Simulation summary

HSE06 ΔSCF on r2SCAN+rVV10 geometries predicts that an F atom (bonded to 2 Hf of the surface) of reacted ClF3 (split into ClF2 (on Hf) and F (on Hf)) on a-HfO2 (6.7 F/nm²) (surface coverage 0.84 nm⁻²) (remark: not checked against measurements; one small patch, and a learned potential made the glass; the surface is metastable, as it has a lower form; other products may be lower) has a F 1s BE shift from the 3-atom average of F bonded to Cl in gas-phase ClF3 of -3.20 eV.
HSE06 ΔSCF on r2SCAN+rVV10 geometries predicts that an F atom (bonded to Si of the surface; F-surface Si 1.61 Å) of reacted MoF6 (split into F3Mo (on N) and 3 × F (on Si)) on pristine β-Si3N4(0001) (surface coverage 0.67 nm⁻²) (remark: not checked against measurements; the surface is metastable, as it has a lower form; other products may be lower) has an E_B(F 1s) − E_B(F 1s, F bonded to Mo in MoF6 gas) of -1.24 eV.